{"formula": "Mg2TiNb2In", "sg": "Cm, monoclinic", "case": "periodic 2/2 multilayer", "xc": "r²SCAN", "remark": "doubtful: it includes the strain energy of another functional's geometry", "ΔHf [eV atom⁻¹]": 0.1}
{"formula": "ordered AlSe0.5S0.5", "sg": "Cmmm, orthorhombic", "case": "periodic 1/1 multilayer", "xc": "AM05", "remark": "doubtful: it includes the strain energy of another functional's geometry", "ΔHf [eV atom⁻¹]": -0.6}
{"formula": "NiZn3", "sg": "I4/mmm, tetragonal", "xc": "optB88-vdW", "ΔHf [eV atom⁻¹]": -0.2}
{"formula": "YSeS", "sg": "Pmmm, orthorhombic", "case": "periodic 1/1 multilayer", "xc": "r²SCAN", "ΔHf [eV atom⁻¹]": -1.9}
{"formula": "WAl5", "sg": "P6322, hexagonal", "xc": "PET-OMat-S (machine-learned potential)", "ΔHf [eV atom⁻¹]": -0.2}
{"formula": "Sc4Ru2LiCu", "sg": "P4/nmm", "case": "2 + 2 superlattice", "xc": "r²SCAN+SOC", "remark": "doubtful: it includes the strain energy of another functional's geometry", "ΔHf [eV atom⁻¹]": -0.4}
{"formula": "ordered W0.5Mo0.5Rh", "sg": "P4/mmm, tetragonal", "xc": "GGA-PBEsol", "ΔHf [eV atom⁻¹]": -0.2}
{"formula": "LiPdAu", "sg": "Imma, orthorhombic", "case": "periodic 1/1 multilayer", "xc": "MS0", "ΔHf [eV atom⁻¹]": -0.4}